Task: estimate the DFT (PBEsol) result for SrMnF6 (space group P312, #149).
Answer: magnetic moment per atom 0.38 Bohr magnetons per atom

Q: What does hybrid DFT (HSE06) give for Be2Hg3Se2Te3 (space group R3m, #160)?
A: The calculated minimum vertical band gap is 0.450 eV.

Q: What does MACE-MPA-0 (machine-learned potential) give for RuCo2PdNi4 (space group Pmmm, #47)?
A: The formation energy per atom is 0.09 eV atom⁻¹.

Task: estimate the r2SCAN+D3(BJ) result for HfSSe (space group C2/m, #12) (at 3 GPa).
Answer: calculated minimum vertical band gap 0.822 eV

Task: estimate the HISS result for C8H18N2O4 (space group C2/m) (remark: doubtful).
Answer: directionally averaged hole effective mass (harmonic mean) 3.441 m_0

Task: estimate the DFT (PBEsol) result for NaAlSiO4 (space group I-4) (remark: doubtful).
Answer: directionally averaged hole effective mass (harmonic mean) 5.555 m_0

Q: What does mBEEF give for Pd8Al (space group I4/mmm) (at 6 GPa)?
A: The electronic density of states near the Fermi level (within about 0.2 eV) is 0.975 states/eV per atom.

Q: What does DFT (r2SCAN) give for Y2Al3Si2 (space group C2/m, #12)?
A: The calculated band gap is 0.00 eV.